Simulation summary

DFT-r2SCAN predicts that a Zn atom (bonded to 4 O; 3.51 Å from the defect) at an O vacancy with one H 2.2 Å away (charge -1; as H on metal; the missing O was bonded to 2 In and 1 Zn; the metals nearest to the vacant site are Zn at 1.7 Å, In at 1.7 Å, In at 1.9 Å, Zn at 3.1 Å and Zn at 3.5 Å) in amorphous In-Zn-O with In:Zn = 1:1 (remark: not checked against measurements; a learned potential made the glass; it may ionize in a larger cell; metals trap two of the electrons, and in HSE06 such forms are almost never as stable as charge +1; without the cell's charged background, about 0.2 eV higher per unit of positive charge; with the core hole its sign may differ) has a ΔEB(Zn 1s, initial state) with respect to the pristine-film Zn average of 0.02 eV and a defect-induced initial-state shift in the Zn 1s binding energy of the same atom of -0.04 eV.
DFT-r2SCAN gives a Zn atom (with a share of the trapped electrons; neighbours O at 1.96, 1.98 and 2.07 Å; nearest metal In at 2.62 Å; 3.88 Å from the defect) at interstitial H (charge -1; as a hydroxyl; nearest metals Zn at 2.5 Å, In at 2.6 Å, In at 2.6 Å, Zn at 2.7 Å and In at 2.9 Å) in amorphous In-Zn-O with In:Zn = 2:1 (remark: not checked against measurements; a learned potential made the glass; it may ionize in a larger cell; metals trap two of the electrons, and in HSE06 such forms are almost never as stable as charge +1; includes a lasting rearrangement of the glass; without the cell's charged background, about 0.2 eV higher per unit of positive charge; with the core hole its sign may differ) a ΔEB(Zn 1s, initial state) with respect to the pristine-film Zn average of 0.65 eV and a defect-induced initial-state shift in the Zn 1s binding energy of the same atom of 0.87 eV.
DFT-r2SCAN gives a Zn atom (bonded to 4 O; 2.66 Å from the defect) at interstitial H (charge -1; as a hydroxyl; nearest metals Zn at 2.5 Å, Zn at 2.5 Å, Zn at 2.7 Å, Ga at 2.8 Å and In at 3.1 Å) in amorphous mixed oxide of indium, gallium and zinc in the atomic proportions 1:1:2 (remark: not checked against measurements; a learned potential made the glass; it may ionize in a larger cell; metals trap two of the electrons, and in HSE06 such forms are almost never as stable as charge +1; includes a lasting rearrangement of the glass; without the cell's charged background, about 0.2 eV higher per unit of positive charge; with the core hole its sign may differ) a ΔEB(Zn 1s, initial state) with respect to the pristine-film Zn average of -0.20 eV and a defect-induced initial-state shift in the Zn 1s binding energy of the same atom of 0.14 eV.
DFT-r2SCAN gives a Zn atom (bonded to 4 O; 2.95 Å from the defect) at an O vacancy (charge +2; the missing O was bonded to 3 Ga; nearest metals Ga at 1.8 Å, Ga at 2.2 Å, Ga at 2.5 Å, Zn at 2.9 Å and Zn at 3.8 Å) in amorphous Ga-Zn-O with Ga:Zn = 1:1 (remark: not checked against measurements; a learned potential made the glass; includes a lasting rearrangement of the glass; without the cell's charged background, about 0.2 eV higher per unit of positive charge; with the core hole its sign may differ) a ΔEB(Zn 1s, initial state) with respect to the pristine-film Zn average of -0.12 eV and a defect-induced initial-state shift in the Zn 1s binding energy of the same atom of 0.06 eV.
DFT-r2SCAN gives a Zn atom (bonded to 5 O; 3.71 Å from the defect) at an O vacancy holding one H (charge -1; as H on metal; the missing O was bonded to 4 In; nearest metals In at 1.9 Å, In at 2.0 Å, In at 2.3 Å, In at 2.9 Å and Zn at 3.7 Å) in amorphous In-Zn-O with In:Zn = 5:1 (remark: not checked against measurements; a learned potential made the glass; it may ionize in a larger cell; metals trap two of the electrons, and in HSE06 such forms are almost never as stable as charge +1; without the cell's charged background, about 0.2 eV higher per unit of positive charge; with the core hole its sign may differ) a ΔEB(Zn 1s, initial state) with respect to the pristine-film Zn average of 0.05 eV and a defect-induced initial-state shift in the Zn 1s binding energy of the same atom of -0.10 eV.
DFT-r2SCAN predicts that a Zn atom (bonded to 4 O; 2.50 Å from the defect) at interstitial H (charge +1; as a hydroxyl; nearest metals Zn at 2.5 Å, Zn at 2.5 Å, Ga at 2.5 Å, In at 2.7 Å and In at 3.2 Å) in amorphous mixed oxide of indium, gallium and zinc in the atomic proportions 2:1:2 (remark: not checked against measurements; a learned potential made the glass; without the cell's charged background, about 0.2 eV higher per unit of positive charge; with the core hole its sign may differ) has a ΔEB(Zn 1s, initial state) with respect to the pristine-film Zn average of 0.13 eV and a defect-induced initial-state shift in the Zn 1s binding energy of the same atom of 0.38 eV.
DFT-r2SCAN gives a Zn atom (bonded to 4 O; 3.09 Å from the defect) at interstitial H (charge +1; as a hydroxyl; nearest metals Zn at 2.5 Å, Zn at 2.5 Å, Zn at 2.5 Å, Zn at 2.8 Å and Zn at 2.8 Å) in amorphous Ga-Zn-O with Ga:Zn = 1:2 (remark: not checked against measurements; a learned potential made the glass; without the cell's charged background, about 0.2 eV higher per unit of positive charge; with the core hole its sign may differ) a ΔEB(Zn 1s, initial state) with respect to the pristine-film Zn average of 0.37 eV and a defect-induced initial-state shift in the Zn 1s binding energy of the same atom of 0.35 eV.
DFT-r2SCAN predicts that a Zn atom (bonded to 4 O; 3.70 Å from the defect) at an O vacancy (charge +2; the missing O was bonded to 4 Zn; nearest metals Zn at 2.0 Å, Zn at 2.2 Å, Zn at 2.6 Å, Zn at 2.9 Å and Zn at 3.3 Å) in amorphous Ga-Zn-O with Ga:Zn = 1:5 (remark: not checked against measurements; a learned potential made the glass; without the cell's charged background, about 0.2 eV higher per unit of positive charge; with the core hole its sign may differ) has a ΔEB(Zn 1s, initial state) with respect to the pristine-film Zn average of 0.93 eV and a defect-induced initial-state shift in the Zn 1s binding energy of the same atom of 0.63 eV.
DFT-r2SCAN gives a Zn atom (bonded to 4 O; 3.70 Å from the defect) at interstitial H (charge -1; as a hydroxyl; nearest metals Zn at 2.4 Å, Zn at 2.4 Å, In at 2.6 Å, In at 2.7 Å and Ga at 3.1 Å) in amorphous mixed oxide of indium, gallium and zinc in the atomic proportions 5:1:6 (remark: not checked against measurements; a learned potential made the glass; it may ionize in a larger cell; metals trap two of the electrons, and in HSE06 such forms are almost never as stable as charge +1; without the cell's charged background, about 0.2 eV higher per unit of positive charge; with the core hole its sign may differ) a ΔEB(Zn 1s, initial state) with respect to the pristine-film Zn average of -0.42 eV and a defect-induced initial-state shift in the Zn 1s binding energy of the same atom of 0.06 eV.
DFT-r2SCAN predicts that a Zn atom (bonded to 5 O; 2.47 Å from the defect) at interstitial H (charge +1; as a hydroxyl; nearest metals Zn at 2.4 Å, Zn at 2.4 Å, Zn at 2.5 Å, In at 2.8 Å and Ga at 2.8 Å) in amorphous mixed oxide of indium, gallium and zinc in the atomic proportions 1:3:6 (remark: not checked against measurements; a learned potential made the glass; includes a lasting rearrangement of the glass; without the cell's charged background, about 0.2 eV higher per unit of positive charge; with the core hole its sign may differ) has a ΔEB(Zn 1s, initial state) with respect to the pristine-film Zn average of 0.21 eV and a defect-induced initial-state shift in the Zn 1s binding energy of the same atom of 0.31 eV.
DFT-r2SCAN gives a Zn atom (bonded to 4 O; 2.98 Å from the defect) at interstitial H (charge +1; as a hydroxyl; nearest metals Zn at 2.3 Å, Zn at 2.4 Å, Zn at 2.6 Å, Zn at 2.7 Å and Zn at 2.8 Å) in amorphous In-Zn-O with In:Zn = 1:5 (remark: not checked against measurements; a learned potential made the glass; includes a lasting rearrangement of the glass; without the cell's charged background, about 0.2 eV higher per unit of positive charge; with the core hole its sign may differ) a ΔEB(Zn 1s, initial state) with respect to the pristine-film Zn average of -0.04 eV and a defect-induced initial-state shift in the Zn 1s binding energy of the same atom of -0.12 eV.
DFT-r2SCAN gives a Zn atom (bonded to 3 O; to 4 O without the defect; 1.99 Å from the defect) at an O vacancy with one H 3.9 Å away (charge -1; as H on metal; the missing O was bonded to 2 In and 1 Zn; the metals nearest to the vacant site are Ga at 1.1 Å, Zn at 1.8 Å, Zn at 2.0 Å, In at 3.3 Å and Zn at 3.4 Å) in amorphous In-Ga-Zn oxide (In:Ga:Zn = 3:1:1) (remark: not checked against measurements; a learned potential made the glass; it may ionize in a larger cell; metals trap two of the electrons, and in HSE06 such forms are almost never as stable as charge +1; without the cell's charged background, about 0.2 eV higher per unit of positive charge; with the core hole its sign may differ) a ΔEB(Zn 1s, initial state) with respect to the pristine-film Zn average of 0.73 eV and a defect-induced initial-state shift in the Zn 1s binding energy of the same atom of 0.82 eV.